r2SCAN predicts that orthorhombic SnSiO4 (C2221, #20) (remark: doubtful: it includes the strain energy of another functional's geometry) has a formation energy of -2.23 eV per atom. PET-OMat-S (machine-learned potential) predicts that orthorhombic indium aluminum antimonide (InAlSb2) (Ima2, #46) has a formation energy of -0.11 eV per atom. r2SCAN+SOC predicts that a nanosheet of tantalum tungsten molybdenum sulfide (Ta2W2MoS10) (remark: doubtful: it includes the strain energy of another functional's geometry) has a formation energy of -1.03 eV per atom. In the lab, GeSb2Te4 (phase not stated) shows a formation enthalpy of -92 kJ/mol. optB88-vdW gives rhombohedral GeSb2Te4 (GST-124) (R3m, #160) a formation energy of -0.12 eV per atom. r2SCAN gives Pb6ZnTe7 (R-3m) (remark: doubtful: it includes the strain energy of another functional's geometry) a formation energy of -0.44 eV per atom. PBE+U predicts that orthorhombic nickel bismuth oxide (Ni2Bi3O7) (Cmc21, #36) has a formation energy of -1.39 eV per atom. PBE gives rhombohedral cadmium manganese selenide (CdMnSe2) (R3m, #160) (remark: not the ground state) a formation energy of -0.50 eV per atom. PET-OMAD-S (machine-learned potential) predicts that trigonal scandium yttrium aluminum nitride (ScYAlN3) (P3m1, #156) has a formation energy of -1.43 eV per atom. PBEsol predicts that TiTaCr2C2 (P4mm) has a formation energy of -0.55 eV per atom. PET-OMat-S (machine-learned potential) gives trigonal WHfS2Se2 (P3m1, #156) (remark: doubtful: it includes the strain energy of another functional's geometry) a formation energy of -0.89 eV per atom. LDA gives monoclinic yttrium scandium aluminum nitride (Y3Sc2AlN6) (Cm, #8) (remark: doubtful: it includes the strain energy of another functional's geometry) a formation energy of -2.02 eV per atom. PBEsol gives trigonal TiSi7C8 (P3m1, #156) (remark: doubtful: it includes the strain energy of another functional's geometry) a formation energy of -0.22 eV per atom. r2SCAN gives cubic intermetallic AuBi3 (Pm-3m, #221) a formation energy of 0.27 eV per atom. PET-OMat-S (machine-learned potential) predicts that rhombohedral GaBP2 (R3m, #160) has a formation energy of -0.15 eV per atom. In experiments on MoB2 (P6/mmm), the formation enthalpy is -96.3 kJ/mol (hexagonal, 298 K). rVV10 gives AlB2-type molybdenum diboride (remark: doubtful: it includes the strain energy of another functional's geometry) a formation energy of -0.22 eV per atom. LDA predicts that tetragonal PF4Br (P4/nmm, #129) has a formation energy of -2.00 eV per atom. MACE-MPA-0 (machine-learned potential) gives cubic zirconium cobalt iridium antimonide (Zr4CoIr3Sb4) (P-43m, #215) a formation energy of -0.86 eV per atom. PET-OMat-S (machine-learned potential) gives orthorhombic silver tin antimonide (Ag12Sn3Sb) (Pmm2, #25) a formation energy of -0.02 eV per atom. PBE gives a nanosheet of Sc4Se3Te3 a formation energy of -1.40 eV per atom. PBEsol+SOC gives trigonal HgZn3S3Se (P3m1, #156) (remark: doubtful: it includes the strain energy of another functional's geometry) a formation energy of -0.59 eV per atom. SevenNet-l3i5 (machine-learned potential) gives trigonal Al2NP (P3m1, #156) a formation energy of -0.73 eV per atom. SevenNet-l3i5 (machine-learned potential) predicts that YSc3AlInP6 (Pmm2) has a formation energy of -1.00 eV per atom. LAK gives YAgOTe (P3m1) (remark: doubtful: it includes the strain energy of another functional's geometry) a formation energy of -1.47 eV per atom. MACE-MPA-0+D3(BJ) (machine-learned potential) gives cubic indium gallium nitride (In3GaN4) (P-43m, #215) a formation energy of -0.15 eV per atom. LAK gives orthorhombic cesium lithium tantalum oxide (CsLiTa2O6) (Pmm2, #25) (remark: doubtful: it includes the strain energy of another functional's geometry) a formation energy of -2.90 eV per atom. optB88-vdW predicts that trigonal Ga3Al3As5Sb (P3m1, #156) has a formation energy of -0.37 eV per atom. SCAN gives WTaS4 (P-6m2) (remark: doubtful: it includes the strain energy of another functional's geometry) a formation energy of -1.01 eV per atom. LDA gives trigonal NbReSSe3 (P3m1, #156) (remark: doubtful: it includes the strain energy of another functional's geometry) a formation energy of -0.60 eV per atom. rSCAN predicts that orthorhombic lead hafnium titanium oxide (Pb2HfTiO6) (Imm2, #44) (remark: doubtful: it includes the strain energy of another functional's geometry) has a formation energy of -2.72 eV per atom. r2SCAN predicts that rhombohedral calcium lead fluoride (CaPbF4) (R-3m, #166) has a formation energy of -3.44 eV per atom. rev-vdW-DF2 predicts that orthorhombic SrGeS2 (Pmc21, #26) has a formation energy of -1.38 eV per atom. SevenNet-l3i5 (machine-learned potential) predicts that orthorhombic barium zirconium titanium selenide (Ba2ZrTiSe6) (Pmm2, #25) has a formation energy of -1.51 eV per atom.